Computed values

cubic Cu3SrO4 (Pm-3n) by r2SCAN+U => enthalpy of formation -1.33 eV atom⁻¹
orthorhombic Ru2ZrO6 (Pbcn) by r²SCAN => enthalpy of formation -1.93 eV atom⁻¹
trigonal In4FeSi5 (P3m1) by r²SCAN => enthalpy of formation -0.03 eV atom⁻¹
orthorhombic Sc4Si3 (Cmcm) by r²SCAN => enthalpy of formation -0.77 eV atom⁻¹